DFT results

* Co3Fe2Mn (space group P-3m1): r2SCAN shear modulus G 127 GPa, modulus of elasticity 316 GPa
* Ca3Al2Si3O12 (space group Ia-3d): r²SCAN+rVV10 shear modulus G 110 GPa, modulus of elasticity 274 GPa [measured: shear modulus 104 GPa (garnet)]
* BaGaGe (space group P63/mmc): r2SCAN shear modulus G 37 GPa, modulus of elasticity 87 GPa
* MnP-type vanadium monoarsenide (space group Pnma): PBEsol shear modulus G 97 GPa, modulus of elasticity 242 GPa